Calculated properties

α-cristobalite SiO2(101) with 4.9 single silanols per nm², band of the O-H stretch of OH bonded to Si (the higher in wavenumber of 2 such; one mode per cell) at the reacting site before the step O-SiH2I* + H2O → O-SiH2(OH)* + HI (earlier: SiH2I2 binds at O-H and loses I as HI), 1.6 nm² cell by r2SCAN+rVV10 (remark: such values missed their lab check in r2SCAN+rVV10) -> harmonic wavenumber 3838 cm-1, anharmonic wavenumber (Morse estimate) 3653 cm-1, harmonic wavenumber with D in place of H 2795 cm-1
silicon (001) (clean, 2x1 reconstruction), band of the Si-H stretch of SiH bonded to three Si (one mode per cell) at the reacting site after the step SiHCl3(g) → SiCl3* + H* (at the two atoms of one dimer (bare Si and bare Si)), slab model with a cell area of 2.4 nm² by r2SCAN+rVV10 (remark: the product may have lower forms) -> harmonic wavenumber 2168 cm-1, anharmonic wavenumber (Morse estimate) 2088 cm-1, harmonic wavenumber with D in place of H 1560 cm-1
beta-silicon nitride, silicon-on-nitrogen antisite neighboring a hafnium-on-silicon substitution (SiN–HfSi), charge +3, Cs symmetry, local vibrational mode: the 2nd highest of 3 found about its light atoms, mostly of atoms other than the defect's Si, in a phonon gap by r2SCAN meta-GGA (remark: its lab check passed, but had no case like this; further local modes may be missing; may lie within the host's longitudinal optical band) -> harmonic wavenumber 769 cm-1